Calculated properties

Crystal; Case; Theory; Remark; Result
(001)-oriented polar orthorhombic Hf0.5Zr0.5O2 (space group Pca2_1) between short-circuited (110)-oriented molybdenum electrodes; 8 cation planes thick, ordered alloy, bcc Mo strained to fit the film, abrupt single-domain model, polarization counted from cubic fluorite, with 1/2 O removed and 1/2 F added for each outermost cation at its top interface, polarized toward the top interface, at the interface that the polarization points toward; r2SCAN+rVV10; not checked against measurements; "distance between the film's outermost cation plane and the first electrode plane 2.57 Å; Δz_buckling (first electrode layer) 0.34 Å; area-normalized Bader charge of the adjacent half-electrode -1.10 e/nm²; average atoms-in-molecules (AIM) charge q(F) of the film's outermost fluorine -0.80 e; average atoms-in-molecules (AIM) charge q(O) of the film's outermost oxygen -1.27 e; Δz_max of the film's F beyond its outermost cations 0.42 Å"
(001)-oriented polar orthorhombic Hf0.5Zr0.5O2 (space group Pca2_1) between short-circuited (110)-oriented tungsten electrodes; 8 cation planes thick, ordered alloy, bcc W strained to fit the film, abrupt single-domain model, polarization counted from cubic fluorite, with 1 O removed for each outermost cation at its top interface, polarized toward the top interface, at the interface that the polarization points away from; r2SCAN+rVV10; not checked against measurements; "distance between the film's outermost cation plane and the first electrode plane 2.76 Å; Δz_buckling (first electrode layer) 0.23 Å; area-normalized Bader charge of the adjacent half-electrode 2.96 e/nm²; average atoms-in-molecules (AIM) charge q(O) of the film's outermost oxygen -1.26 e; Δz_max of the film's O beyond its outermost cations 1.45 Å"
(001)-oriented polar orthorhombic ZrO2 (space group Pca2_1) between short-circuited (111)-oriented copper electrodes; 8 cation planes thick, fcc Cu strained to fit the film, abrupt single-domain model, polarization counted from cubic fluorite, at the interface that the polarization points toward; r2SCAN+rVV10; "not checked against measurements; the film reconstructed here"; "distance between the film's outermost cation plane and the first electrode plane 2.58 Å; Δz_buckling (first electrode layer) 0.46 Å; area-normalized Bader charge of the adjacent half-electrode -1.88 e/nm²; average atoms-in-molecules (AIM) charge q(O) of the film's outermost oxygen -1.28 e; Δz_max of the film's O beyond its outermost cations 0.46 Å"
shorted parallel-plate capacitor made of (0001)-oriented WZ Al0.67Sc0.33N and (001)-oriented, ruthenium-terminated RuAl electrodes; 8 cation planes thick, ordered alloy with zigzag chains of the rarer cation, CsCl-type RuAl strained to fit the film, abrupt single-domain model, at the interface that the polarization points toward; r2SCAN+rVV10; "not checked against measurements; the electrode is strained by up to 5.5%"; "distance between the film's outermost cation plane and the first electrode plane 1.93 Å; Δz_buckling (first electrode layer) 0.31 Å; area-normalized Bader charge of the adjacent half-electrode -4.49 e/nm²; average atoms-in-molecules (AIM) charge q(N) of the film's outermost nitrogen -2.14 e; Δz_max of the film's N beyond its outermost cations -0.37 Å"
(111)-oriented polar orthorhombic ZrO2 (space group Pca2_1) between short-circuited (0001)-oriented ruthenium electrodes; 6 cation planes thick, hcp Ru strained to fit the film, abrupt single-domain model, polarization counted from cubic fluorite, at the interface that the polarization points away from; r2SCAN+rVV10; not checked against measurements; "distance between the film's outermost cation plane and the first electrode plane 2.89 Å; Δz_buckling (first electrode layer) 0.16 Å; area-normalized Bader charge of the adjacent half-electrode 1.40 e/nm²; average atoms-in-molecules (AIM) charge q(O) of the film's outermost oxygen -1.25 e; Δz_max of the film's O beyond its outermost cations 0.98 Å"
a shorted capacitor of polar (Pca21) Hf0.5Zr0.5O2 (001) between Ti-ended TiN(111) electrodes; 8 cation planes thick, ordered alloy, rock-salt TiN strained to fit the film, abrupt single-domain model, polarization counted from cubic fluorite, with Ti in place of all the outermost cations at its top interface, polarized away from the top interface, at the interface that the polarization points away from; r2SCAN+rVV10; "not checked against measurements; the film became distorted at an interface"; "distance between the film's outermost cation plane and the first electrode plane 2.79 Å; Δz_buckling (first electrode layer) 0.06 Å; area-normalized Bader charge of the adjacent half-electrode 6.72 e/nm²; average atoms-in-molecules (AIM) charge q(O) of the film's outermost oxygen -1.35 e; Δz_max of the film's O beyond its outermost cations 1.66 Å"
short-circuited ZrB2(0001)/Pca2_1-Hf0.5Zr0.5O2(001)/ZrB2(0001) heterostructure with each electrode terminated by its Zr plane; 8 cation planes thick, ordered alloy, AlB2-type ZrB2 strained to fit the film, abrupt single-domain model, polarization counted from cubic fluorite, at the interface that the polarization points away from; r2SCAN+rVV10; "not checked against measurements; the film became distorted at an interface"; "distance between the film's outermost cation plane and the first electrode plane 2.96 Å; Δz_buckling (first electrode layer) 0.17 Å; area-normalized Bader charge of the adjacent half-electrode 6.01 e/nm²; average atoms-in-molecules (AIM) charge q(O) of the film's outermost oxygen -1.41 e; Δz_max of the film's O beyond its outermost cations 1.60 Å"
polar o-phase (Pca21) Hf0.5Zr0.5O2 (111) layer between two grounded Ag (111) contacts; 6 cation planes thick, ordered alloy, fcc Ag strained to fit the film, abrupt single-domain model, polarization counted from cubic fluorite, at the interface that the polarization points toward; r2SCAN+rVV10; "not checked against measurements; the electrode is strained by up to 6.6%; an electrode reconstructed"; "distance between the film's outermost cation plane and the first electrode plane 3.47 Å; Δz_buckling (first electrode layer) 1.55 Å; area-normalized Bader charge of the adjacent half-electrode -0.54 e/nm²; average atoms-in-molecules (AIM) charge q(O) of the film's outermost oxygen -1.32 e; Δz_max of the film's O beyond its outermost cations 0.89 Å"
short-circuited IrO2(100)/Pca2_1-Hf0.5Zr0.5O2(001)/IrO2(100) heterostructure with each electrode terminated by its O plane; 4 cation planes thick, ordered alloy, rutile IrO2 strained to fit the film, abrupt single-domain model, polarization counted from cubic fluorite, polarity named as it started, at the interface that the polarization points toward; r2SCAN+rVV10; "not checked against measurements; the film distorted out of its phase; the film reconstructed here"; "distance between the film's outermost cation plane and the first electrode plane 1.65 Å; Δz_buckling (first electrode layer) 0.50 Å; area-normalized Bader charge of the adjacent half-electrode -1.50 e/nm²; average atoms-in-molecules (AIM) charge q(O) of the film's outermost oxygen -1.13 e; Δz_max of the film's O beyond its outermost cations 1.26 Å"
short-circuited WSi2(110)/wurtzite AlN(0001)/WSi2(110) capacitor; 8 cation planes thick, tetragonal WSi2 strained to fit the film, abrupt single-domain model, at the interface that the polarization points away from; r2SCAN+rVV10; "not checked against measurements; an electrode reconstructed"; "distance between the film's outermost cation plane and the first electrode plane 2.70 Å; Δz_buckling (first electrode layer) 1.18 Å; area-normalized Bader charge of the adjacent half-electrode 5.11 e/nm²; average atoms-in-molecules (AIM) charge q(N) of the film's outermost nitrogen -2.27 e; Δz_max of the film's N beyond its outermost cations 0.76 Å"
metal-ferroelectric-metal stack of (001)-oriented P4mm PbTiO3 and Al(001) electrodes at zero bias; 17 cation planes thick, ending in TiO2, fcc Al strained to fit the film, abrupt single-domain model, at the interface that the polarization points away from; r2SCAN+rVV10; not checked against measurements; "distance between the film's outermost cation plane and the first electrode plane 2.28 Å; Δz_buckling (first electrode layer) 0.00 Å; area-normalized Bader charge of the adjacent half-electrode 6.87 e/nm²; average atoms-in-molecules (AIM) charge q(O) of the film's outermost oxygen -1.43 e; Δz_max of the film's O beyond its outermost cations 0.43 Å"
(111)-oriented polar orthorhombic Hf0.5Zr0.5O2 (space group Pca2_1) between short-circuited (0001)-oriented ruthenium electrodes; 6 cation planes thick, ordered alloy, hcp Ru strained to fit the film, abrupt single-domain model, polarization counted from cubic fluorite, with La in place of all the outermost cations and 1/2 O removed for each outermost cation at its top interface, polarized away from the top interface, at the interface that the polarization points away from; r2SCAN+rVV10; "not checked against measurements; the film reconstructed here"; "distance between the film's outermost cation plane and the first electrode plane 3.07 Å; Δz_buckling (first electrode layer) 0.19 Å; area-normalized Bader charge of the adjacent half-electrode 0.78 e/nm²; average atoms-in-molecules (AIM) charge q(O) of the film's outermost oxygen -1.20 e; Δz_max of the film's O beyond its outermost cations 1.50 Å"
tetragonal (P4mm) PbTiO3(001) sandwiched between SrO-terminated SrRuO3(001) electrodes under short-circuit conditions; 21 cation planes thick, ending in TiO2, cubic perovskite SrRuO3 strained to fit the film, abrupt single-domain model, at the interface that the polarization points toward; r2SCAN+rVV10; not checked against measurements; "distance between the film's outermost cation plane and the first electrode plane 1.93 Å; Δz_buckling (first electrode layer) 0.23 Å; area-normalized Bader charge of the adjacent half-electrode 0.18 e/nm²; average atoms-in-molecules (AIM) charge q(O) of the film's outermost oxygen -1.29 e; Δz_max of the film's O beyond its outermost cations -0.15 Å"
metal-ferroelectric-metal stack of (001)-oriented P4mm KNbO3 and Ag(001) electrodes at zero bias; 16 cation planes thick, ending in NbO2 below and KO above, fcc Ag strained to fit the film, abrupt single-domain model, polarized toward the top interface, at the interface that the polarization points toward; r2SCAN+rVV10; not checked against measurements; "distance between the film's outermost cation plane and the first electrode plane 2.92 Å; Δz_buckling (first electrode layer) 0.30 Å; area-normalized Bader charge of the adjacent half-electrode 0.13 e/nm²; average atoms-in-molecules (AIM) charge q(O) of the film's outermost oxygen -1.15 e; Δz_max of the film's O beyond its outermost cations -0.04 Å"
metal-ferroelectric-metal stack of (001)-oriented P4mm PbTiO3 and Pt(001) electrodes at zero bias; 9 cation planes thick, ending in TiO2, fcc Pt strained to fit the film, abrupt single-domain model, at the interface that the polarization points toward; r2SCAN+rVV10; not checked against measurements; "distance between the film's outermost cation plane and the first electrode plane 2.03 Å; Δz_buckling (first electrode layer) 0.00 Å; area-normalized Bader charge of the adjacent half-electrode -1.69 e/nm²; average atoms-in-molecules (AIM) charge q(O) of the film's outermost oxygen -1.18 e; Δz_max of the film's O beyond its outermost cations -0.33 Å"
a shorted capacitor of wurtzite Al0.75Y0.25N (0001) between Cu(111) electrodes; 8 cation planes thick, ordered alloy with zigzag chains of the rarer cation, fcc Cu strained to fit the film, abrupt single-domain model, at the interface that the polarization points away from; r2SCAN+rVV10; not checked against measurements; "distance between the film's outermost cation plane and the first electrode plane 2.49 Å; Δz_buckling (first electrode layer) 0.34 Å; area-normalized Bader charge of the adjacent half-electrode 2.68 e/nm²; average atoms-in-molecules (AIM) charge q(N) of the film's outermost nitrogen -2.01 e; Δz_max of the film's N beyond its outermost cations 0.80 Å"
(001)-oriented polar orthorhombic ZrO2 (space group Pca2_1) between short-circuited (111)-oriented platinum electrodes; 8 cation planes thick, fcc Pt strained to fit the film, abrupt single-domain model, polarization counted from cubic fluorite, at the interface that the polarization points away from; r2SCAN+rVV10; "not checked against measurements; the electrode is strained by up to 5.3%; an electrode reconstructed"; "distance between the film's outermost cation plane and the first electrode plane 3.15 Å; Δz_buckling (first electrode layer) 0.04 Å; area-normalized Bader charge of the adjacent half-electrode 0.99 e/nm²; average atoms-in-molecules (AIM) charge q(O) of the film's outermost oxygen -1.11 e; Δz_max of the film's O beyond its outermost cations 1.19 Å"
shorted parallel-plate capacitor made of (0001)-oriented WZ Al0.75Sc0.25N and (111)-oriented, tantalum-terminated TaN electrodes; 8 cation monolayers, zigzag-chain minority-cation order, rs-TaN epitaxially strained to the film, abrupt interfaces, single-domain state, values for the interface that P points away from; r2SCAN+rVV10; "not checked against measurements; an electrode reconstructed"; "distance between the film's outermost cation plane and the first electrode plane 2.59 Å; Δz_buckling (first electrode layer) 0.04 Å; area-normalized Bader charge of the adjacent half-electrode 4.27 e/nm²; average atoms-in-molecules (AIM) charge q(N) of the film's outermost nitrogen -2.11 e; Δz_max of the film's N beyond its outermost cations 0.58 Å"
tetragonal (P4mm) KNbO3(001) sandwiched between NiO2-terminated LaNiO3(001) electrodes under short-circuit conditions; 17 cation planes thick, ending in KO, cubic perovskite LaNiO3 strained to fit the film, abrupt single-domain model, at the interface that the polarization points away from; r2SCAN+rVV10; not checked against measurements; "distance between the film's outermost cation plane and the first electrode plane 1.94 Å; Δz_buckling (first electrode layer) 0.28 Å; area-normalized Bader charge of the adjacent half-electrode 0.28 e/nm²; average atoms-in-molecules (AIM) charge q(O) of the film's outermost oxygen -1.05 e; Δz_max of the film's O beyond its outermost cations -0.03 Å"
short-circuited MoSi2(110)/wurtzite GaN(0001)/MoSi2(110) capacitor; 8 cation planes thick, tetragonal MoSi2 strained to fit the film, single domain, at the interface that the polarization points toward; r2SCAN+rVV10; "not checked against measurements; the electrode is strained by up to 5.8%; an electrode reconstructed; an interface reacted; the film reconstructed here"; "distance between the film's outermost cation plane and the first electrode plane 2.50 Å; Δz_buckling (first electrode layer) 0.37 Å; area-normalized Bader charge of the adjacent half-electrode 1.52 e/nm²; average atoms-in-molecules (AIM) charge q(N) of the film's outermost nitrogen -1.61 e; Δz_max of the film's N beyond its outermost cations 1.75 Å"
MFM capacitor of tetragonal (P4mm) PbTiO3 (001) with its Ni-terminated NiAl(001) top and bottom electrodes shorted; 17 cation planes thick, ending in TiO2, CsCl-type NiAl strained to fit the film, abrupt single-domain model, at the interface that the polarization points away from; r2SCAN+rVV10; not checked against measurements; "distance between the film's outermost cation plane and the first electrode plane 2.17 Å; Δz_buckling (first electrode layer) 0.00 Å; area-normalized Bader charge of the adjacent half-electrode 2.44 e/nm²; average atoms-in-molecules (AIM) charge q(O) of the film's outermost oxygen -1.19 e; Δz_max of the film's O beyond its outermost cations 0.28 Å"
tetragonal (P4mm) BaTiO3(001) sandwiched between SrO-terminated SrRuO3(001) electrodes under short-circuit conditions; 13 cation planes thick, ending in TiO2, cubic perovskite SrRuO3 strained to fit the film, abrupt single-domain model, at the interface that the polarization points toward; r2SCAN+rVV10; not checked against measurements; "distance between the film's outermost cation plane and the first electrode plane 1.88 Å; Δz_buckling (first electrode layer) 0.06 Å; area-normalized Bader charge of the adjacent half-electrode 1.01 e/nm²; average atoms-in-molecules (AIM) charge q(O) of the film's outermost oxygen -1.31 e; Δz_max of the film's O beyond its outermost cations -0.03 Å"
a shorted capacitor of tetragonal (P4mm) BaTiO3 (001) between Pd(001) electrodes; 16 cation planes thick, ending in TiO2 below and BaO above, fcc Pd strained to fit the film, abrupt single-domain model, polarized toward the top interface, at the interface that the polarization points away from; r2SCAN+rVV10; not checked against measurements; "distance between the film's outermost cation plane and the first electrode plane 2.22 Å; Δz_buckling (first electrode layer) 0.00 Å; area-normalized Bader charge of the adjacent half-electrode 0.81 e/nm²; average atoms-in-molecules (AIM) charge q(O) of the film's outermost oxygen -1.17 e; Δz_max of the film's O beyond its outermost cations 0.11 Å"
short-circuited metal-insulator-metal stack (metal: Ta(111), insulator: wurtzite AlN(0001)); 8 cation planes thick, bcc Ta strained to fit the film, abrupt single-domain model, at the interface that the polarization points toward; r2SCAN+rVV10; "not checked against measurements; an electrode reconstructed; the film reconstructed here"; "distance between the film's outermost cation plane and the first electrode plane 1.99 Å; Δz_buckling (first electrode layer) 0.03 Å; area-normalized Bader charge of the adjacent half-electrode -0.98 e/nm²; average atoms-in-molecules (AIM) charge q(N) of the film's outermost nitrogen -2.40 e; Δz_max of the film's N beyond its outermost cations -0.52 Å"